Crystal; Symmetry; Case; Theory; Remark; Result
NbVO5; Ama2; -; DFT-r2SCAN; doubtful; hole mass (harmonic mean over directions) 3.275 m_e
ZrMn₂O₆; P-31m, #162; -; DFT-PBEsol; not the ground state; calculated band gap 1.10 eV
Cs₄H₃F; I4/mmm, #139; -; DFT-PBEsol; -; calculated smallest direct gap 2.181 eV
SnSiO₄; P222₁, #17; -; AM05; -; electron effective mass 0.71 electron masses
V₃CrRu₄; Im-3m, #229; -; AM05; -; volume 13.0 Å³ per atom
MgAgSeSO₆; Cm, #8; -; DFT-r2SCAN; -; formation energy -1.24 eV per atom
KNaTiF₆; P312, #149; +2% equibiaxial strain in (10-10); DFT-r2SCAN; -; volume 16.8 Å³ per atom
Rb₃InI₄; Cmmm, #65; -; TASK; -; electron effective mass 0.77 electron masses
W4S6TeSe; Cm; -; HSE06+D3; -; "mean distance from Se to its 3 nearest neighbours 2.515 Å; mean distance from Te to its 3 nearest neighbours 2.688 Å"
H₂I₃; Fdd2, #43; -; rVV10; -; volume 30.2 Å³ per atom
Ca₃Zn₃BiAs₂H₃; R3, #146; -; r2SCAN+SOC; -; formation energy -0.68 eV per atom
Li₄Sr₃SnGeN₆; Cm, #8; -; DFT-PBEsol; doubtful; hole mass (harmonic mean over directions) 1.357 m_e